We ran r2SCAN+U on the manganese aluminum iridium oxide MnAlIrO6 [P-31c, trigonal] and found that its site moments (Mn) is 2.95 μB, its site moments (Ir) is -0.82 μB and its site moments (O) is -0.18 μB.

We ran r²SCAN on intermetallic HfFe4In [F-43m, cubic] and found that its site moments (Hf) is -0.56 μB, its site moments (Fe) is 2.56 μB and its site moments (In) is -0.09 μB.